Computed values

At the LDA level, the (11-20) surface of MgCdZn2Te4 (space group P3m1) (6.6 Å film) (remark: doubtful: it includes the strain energy of another functional's geometry) shows a surface energy per unit area of 0.4 J/m^2.
At the MACE-MPA-0 (machine-learned potential) level, FeCoPt₄Ni₂(100) surface (space group I4/mmm, No. 139) (t_film = 9.5 Å) shows a surface energy per unit area of 2.1 J/m^2.
At the HSE12s level, Ti₂Al(10-10) surface (space group P6₃/mmc, No. 194) (t_film = 3.9 Å) (remark: doubtful: it includes the strain energy of another functional's geometry) shows a surface energy per unit area of 2.5 J/m^2.
According to HSEsol, In₂AsSb(110) surface (space group Pmc2₁, No. 26) (t_film = 3.9 Å) (remark: doubtful: it includes the strain energy of another functional's geometry) has a surface energy per unit area of 0.4 J/m^2.
At the LDA level, ZrTiB₄(11-20) surface (space group P6/mmm, No. 191) (t_film = 9.3 Å) (remark: doubtful: it includes the strain energy of another functional's geometry) shows a surface energy per unit area of 4.3 J/m^2.
According to LDA, Sc₂NiAl₄Si₂(101) surface (space group I4/mmm, No. 139) (t_film = 7.8 Å) (remark: doubtful: it includes the strain energy of another functional's geometry) has a surface energy per unit area of 1.6 J/m^2.
According to MS-PBEl, the (0001) facet of bismuth selenide (Bi₂Se₃) (space group R-3c, No. 167) (t_film = 13.0 Å) (remark: doubtful: it includes the strain energy of another functional's geometry) has a surface energy per unit area of 0.2 J/m^2.
According to PBEsol, the (11-20) surface of BaPdAs (space group P-6m2) (8.6 Å film) has a surface energy per unit area of 0.9 J/m^2.